Calculated properties

| Formula | Space group | System | Functional | net magnetization [μB/atom] |
|---|---|---|---|---|
| Ba2FeTaO6 | Fm-3m | on the lattice of Ba2AlTaO6 | BLYP | 0.5 |